Calculated properties

At the r2SCAN+rVV10 level, KCuTe (potassium copper telluride) (P63/mmc, no. 194) shows a volumetric mass density of 4.56 g/cm³, a formation energy with respect to competing phases of 2 meV atom⁻¹ and a cohesion energy of 3.21 eV per atom.
At the r2SCAN level, potassium metagermanate (K2GeO3) (Cmc21, no. 36) shows a volumetric mass density of 3.05 g/cm³ and a cohesion energy of 4.27 eV per atom. Measurements on K2GeO3 (phase not stated) find a density of 3.4 g/cm³ (294.65 K).
At the r2SCAN level, intermetallic Sc2Rh3In (P4/mmm, no. 123) shows a volumetric mass density of 8.63 g/cm³, a formation energy with respect to competing phases of 54 meV atom⁻¹, a cohesion energy of 5.38 eV per atom and a DOS at the Fermi level of 0.31 per eV per atom.
According to PBEsol, CeThPoO6 (Imm2, no. 44) has a volumetric mass density of 9.17 g/cm³.